Compound; Symmetry; System; Functional; E_vac − EF [eV]
Lu2Fe3Ru; P63/mmc; (10-12) surface; r²SCAN; 3.19